montebrasite (LiAlPO₅H) was studied in r2SCAN meta-GGA, where its low-frequency dielectric constant equals 7. Holes in the valence band of MgBa₂H₆ (No. 164) was studied in r²SCAN + spin-orbit coupling, where its maximum power factor per unit relaxation time (PF/τ) at 300 K equals 25 ×10¹⁰ W/(m K² s), its maximum power factor per unit relaxation time (PF/τ) at 600 K equals 48 ×10¹⁰ W/(m K² s) and its maximum power factor per unit relaxation time (PF/τ) at 900 K equals 67 ×10¹⁰ W/(m K² s). ZrSrSi₃O₉ (No. 188) (at a temperature of 300 K) was studied in r2SCAN meta-GGA, where its κ_L equals 3.1 W/(m K), its isotopically pure lattice thermal conductivity equals 3.1 W/(m K), its lattice thermal conductivity κ_L for 100 nm grains equals 2.4 W/(m K), its phonon thermal diffusivity D_ph equals 1.6 mm²/s, its isochoric volumetric heat capacity equals 2.00 MJ/(m³ K) and its heat-capacity-weighted anharmonic phonon linewidth as a percentage of frequency equals 1.8. Within r2SCAN meta-GGA, Cu2Ga2SeS3 (C2) is found to have a pressure coefficient dω/dp of the highest optical phonon of 6.7 cm-1/GPa, a mode gamma of the highest-energy phonon of 1.55, a min. Grüneisen γ (modes ≥ 50 cm-1) of -0.5 and an incompressibility of 81 GPa. La₂Te₄SeS (No. 38) (at a temperature of 600 K) was studied in r²SCAN+rVV10, where its frequency at 50% cumulative lattice thermal conductivity for 100 nm grains equals 69 cm-1 and its frequency at 90% cumulative lattice thermal conductivity for 100 nm grains equals 120 cm-1. Within PBEsol on HSE06 bands, electron carriers in Zr₃HfO₈ (No. 121) is found to have a conductivity effective mass m*_a (300 K) of 0.69 m₀ and a c-axis conductivity mass at 300 K of 2.2 m₀. Within r²SCAN+rVV10, YSbSe₃ (No. 11) is found to have a volume of 28 A^3/atom. Within r²SCAN+rVV10, Mg₂TeSe (No. 122) is found to have a linear thermal expansion coefficient α_a at 300 K of 5.5 10⁻⁶/K, a coefficient of linear thermal expansion (CLTE) parallel to b at 300 K of 5.5 10⁻⁶/K and an α_c(300 K) of 5.6 10⁻⁶/K.